Computed values

Task: estimate the r2SCAN result for SbNbO<sub>4</sub> (Cmc2<sub>1</sub>) (biaxially strained by +0.8% in the (001) plane).
Answer: energy difference ΔE with respect to the unstrained lattice 1.234 meV atom⁻¹ and average in-plane stress (tensile positive) 1.777 GPa